Simulation summary

A C atom (bonded to 3 H and C; one of 2 alike) of intact adsorbed AlMe2(OiPr) on NH-terminated TiN(111) (1 ML of NH on the sites of the next N layer) (areal coverage of 1.08 per square nanometer) was studied in r2SCAN ΔSCF on r2SCAN+rVV10 geometries (remark: not checked against measurements; an idealized termination), where its initial-state part of the C 1s shift (relative to C bonded to 3 H and C in gaseous AlMe2(OiPr), after adding the adsorbate-free surface's work function) equals -1.06 eV.